Within r²SCAN, BaSrHf2O6 (P4/mmm) is found to have an average electron effective mass of 0.48 m₀.
K6ZnS4 (No. 186) (-1.5% uniaxial strain along [11-20]) was studied in PBE, where its average electron effective mass equals 0.35 m₀.
Within PBEsol, GaB2N2P (P3m1) (on the lattice of AlB2N2P) is found to have an average electron effective mass of 0.42 m₀.
Within LDA, MoO3 (No. 33) (+0.75% shear strain between [001] and [010]) is found to have an average electron effective mass of 0.47 m₀.
Within revTPSS, ZrO2 (Pnma) (remark: doubtful) is found to have an average electron effective mass of 1.75 m₀.
A free-standing 2D crystal of GeCrTe3 (+1.2% biaxial strain in its plane) was studied in TPSS, where its average electron effective mass equals 0.62 m₀.
Within GFN1-xTB (tight binding), W4SSe7 (P3m1) (-3% uniaxial strain along [11-20]) (remark: doubtful) is found to have an average electron effective mass of 0.63 m₀.
Within rev-vdW-DF2, ordered SnS0.5Se0.5 (No. 31) (-1% uniaxial strain along [001]) (remark: doubtful) is found to have an average electron effective mass of 0.23 m₀.
ZrSiO4 (No. 216) was studied in PW91, where its average electron effective mass equals 0.51 m₀.
AlYSc2O6 (No. 155) was studied in r²SCAN, where its average electron effective mass equals 0.56 m₀.
Within r²SCAN, InGa3Al4N8 (No. 8) (+0.5% uniaxial strain along [001]) is found to have an average electron effective mass of 0.25 m₀.
When unstrained SiC (α, P63mc) is measured, the electron mass is 0.6 m_e (averaged effective mass). Within vdW-DF-C09, 21R-SiC (+0.8% biaxial strain in the (0001) plane) is found to have an average electron effective mass of 0.44 m₀.